Simulation summary

With r2SCAN+U, we obtain for Cl6Na3V in #14 a density of 2.45 g/cm³ and an energy above competing phases of 8 meV/atom.
Calculations on DyI3 in P63/mcm with rev-vdW-DF2 yield a density of 5.24 g/cm³ and an energy above competing phases of 48 meV/atom.
Calculations on AuNdPd2 in #123 with r²SCAN yield a density of 12.18 g/cm³, an energy above competing phases of 41 meV/atom and a states at Fermi level of 0.22 per eV per atom.
Calculations on Mn2O3Sr in #71 with r2SCAN+U yield a density of 5.18 g/cm³ and an energy above competing phases of -3 meV/atom.